Calculated properties

| compound | symmetry | functional | interband ε2 (3 eV) | interband ε2 (5 eV) |
|---|---|---|---|---|
| Ag3Zn2Ga2 | C2/m | r²SCAN | 9.8 | 3.2 |